compound & space group & system & theory & remark & electron affinity (EA) [eV] & experiment \\
\hline
Sc4InN5 & I4/mmm & (110) surface, 9.1 Å film & HSE03 & - & 2.45 & - \\
Ga3AlAs3Sb(11-20) & P3m1 & 10.3 Å thick & PBE+D4 & - & 3.83 & - \\
WSSe & - & V_{S}× defect in a sheet, 36-atom host supercell & PBE & doubtful & 4.37 & - \\
indium sulfide (InS) & P-6m2 & isolated sheet, 1L & LDA & - & 4.66 & - \\
bismuth telluride (Bi2Te3) & R-3m & isolated sheet, 2 layers thick & PBE+D3(BJ) & - & 4.39 & Bi2Te3 (R-3m): electron affinity 5.2 eV \\
hafnium oxide (HfO2) & - & thin film exposing the (001) face, t ≈ 8 Å, outermost Hf atoms replaced with Ta & PBE & - & 3.16 & - \\
Ga3Al2P4As(010) & Cm & 7.8 Å thick & PBEsol & - & 4.30 & - \\
GeCr2SiTe6 & R3 & isolated sheet, 2 layers thick & PBE+D3(BJ) & - & 4.56 & - \\
orpiment (As2S3) & - & isolated sheet, 1L & HSE06@PBE & - & 3.29 & - \\
GeSi3(110) & Pmma & H-capped slab of thickness 6.9 Å & r2SCAN & - & 3.48 & - \\
In2AlN3 & - & (100) film, about 10 Å thick (on the ordered crystal's own axes), with Sb for the outermost In & revTPSS & - & 3.20 & - \\
Rb2ClI(110) & P4/mmm & 5.8 Å thick & revPBE+D3(BJ) & - & 0.62 & - \\
lithium cadmium phosphide (Li4CdP2) & R-3m & (11-20) surface, 10.9 Å thick & HSE06@PBE & - & 3.30 & - \\
gallium nitride (GaN) & - & thin film exposing the (10-10) face, t ≈ 11 Å, outermost Ga atoms replaced with Al & PBEsol & - & 3.87 & - \\
alpha-Ga2O3 & R-3c & (0001) surface, 9.1 Å film & r2SCAN & - & 3.97 & Ga2O3 (β): electron affinity 4 eV (bulk) \\
hafnium zirconium sulfide (HfZr2S6) & P-3m1 & (0001) surface, 8.7 Å thick & PBEsol & - & 4.79 & - \\